{"compound": "N substituting for O near the a-SiO2/a-InGaZnO4 interface", "system": "5.5 Å into the amorphous SiO2 from interface 1, at a site bonded to 2 Si", "method": "HISS", "remark": "one site in one model; shallow levels aren't counted; includes a wider rearrangement of the stack; a more oxidized form may be more stable; a charge that is stable in HSE06 wasn't tried in r2SCAN", "stable charge state at the VBM of amorphous InGaZnO4 [e]": 5, "equilibrium charge state at EF = EC in a-InGaZnO4 [e]": -1}
{"compound": "interstitial O near the interface of amorphous Al2O3 on amorphous InGaZnO4", "system": "1.5 Å into the amorphous InGaZnO4 from interface 2, bonded to 1 Al + 1 O at charge 0, bonded to 1 Al + 2 In at charge -2", "method": "r2SCAN", "remark": "one site in one model; shallow levels aren't counted; includes a wider rearrangement of the stack", "stable charge state at the VBM of amorphous InGaZnO4 [e]": 0.00, "equilibrium charge state at EF = EC in a-InGaZnO4 [e]": -2}
{"compound": "interstitial oxygen near the interface between amorphous HfO2 and the underlying amorphous InGaZnO4", "system": "0.7 Å into the amorphous InGaZnO4 from interface 1, bonded to 1 In + 1 O at charge +1, bonded to 1 Ga + 1 In + 1 Zn at charge -2", "method": "HSE06", "remark": "one site in one model; shallow levels aren't counted; includes a wider rearrangement of the stack; the defect moves or rebonds away from this site; its depth differs with its charge", "stable charge state at the VBM of amorphous InGaZnO4 [e]": 1, "equilibrium charge state at EF = EC in a-InGaZnO4 [e]": -2}